DFT results

BaAg2S2 in P-3m1, (11-20) surface, 4.3 Å film by MACE-MPA-0 (machine-learned potential) => surface energy σ 0.35 J m-2
rock-salt lanthanum monoselenide in Fm-3m, cubic, (001) surface plane, 9.2 Å thick film by PBE+D4 (remark: doubtful: it includes the strain energy of another functional's geometry) => surface energy σ 0.67 J m-2
TiWC<sub>2</sub> (titanium tungsten carbide) in R-3m, rhombohedral, (11-20) surface plane, 7.6 Å thick film by PET-OMat-S (machine-learned potential) => surface energy σ 2.63 J m-2
chalcopyrite CuAlS2 in I-42d, (110) surface, 3.8 Å film by PBEsol (remark: doubtful: it includes the strain energy of another functional's geometry) => surface energy σ 0.60 J m-2
B2 RuHf, (110) surface plane, 4.5 Å thick film by PBEsol => surface energy σ 2.38 J m-2
SnGe<sub>2</sub>Se<sub>3</sub> in P3m1, trigonal, (11-20) surface plane, 6.0 Å thick film by PBE (remark: doubtful: it includes the strain energy of another functional's geometry) => surface energy σ 0.30 J m-2
In<sub>3</sub>Al<sub>2</sub>GaN<sub>6</sub> (indium aluminum gallium nitride) in Cm, monoclinic, (010) surface plane, 14.9 Å thick film by PBEsol => surface energy σ 1.55 J m-2
hexagonal tantalum diboride, (11-20) surface plane, 4.6 Å thick film by rSCAN (remark: doubtful: it includes the strain energy of another functional's geometry) => surface energy σ 2.64 J m-2
Cd<sub>2</sub>HgSeTe<sub>2</sub> in I-4m2, tetragonal, (100) surface plane, 9.2 Å thick film by MACE-MPA-0 (machine-learned potential) => surface energy σ 0.15 J m-2
2H-gold, (0001) surface plane, 12.2 Å thick film by PBE => surface energy σ 0.65 J m-2 [experiment: Au (Fm-3m): mean surface energy = 1.4 J/m² (solid-vapor)]
Zn2SSe in R3m, (11-20) surface, 7.9 Å film by PET-OMat-S+D3(BJ) (machine-learned potential) => surface energy σ 0.57 J m-2
EuGe2-type CaSi2 in P-3m1, (11-20) surface, 7.8 Å film by PBE => surface energy σ 0.79 J m-2
nickel trialuminide in C2/m, monoclinic, (010) surface plane, 8.3 Å thick film by LDA => surface energy σ 1.33 J m-2
tsumgallite (HGaO<sub>2</sub>), (010) surface plane, 4.5 Å thick film by PBEsol => surface energy σ 1.26 J m-2
zinc-blende indium phosphide in F-43m, cubic, (110) surface plane, 10.4 Å thick film by PBEsol => surface energy σ 0.70 J m-2 [experiment: surface energy = 0.86 J/m² (single crystal, (110) face, indentation bend fracture)]
intermetallic IrRh in Pmmm, orthorhombic, (110) surface plane, 4.4 Å thick film by MS2 (remark: doubtful: it includes the strain energy of another functional's geometry) => surface energy σ 2.67 J m-2